monoclinic HfO2(010) between TiN(001) electrodes with 7.5 more O per nm², Hf atom (bonded to 7 O at 2.01 to 2.30 Å; 3.1 Å from the defect's centre; 3.1 Å into the monoclinic HfO2(010) from the electrode's outer plane) at interstitial H (2.1 Å into the monoclinic HfO2(010) from the electrode's outer plane) in a stack | LAK ΔSCF on r2SCAN geometries (remark: atoms' shifts narrowly missed their lab check; one small model of the interface; the oxide's binding energies are probably too high) | Hf 4f BE shift vs. HfF4(g) (solid from EF, gas from E_vac) -8.56 eV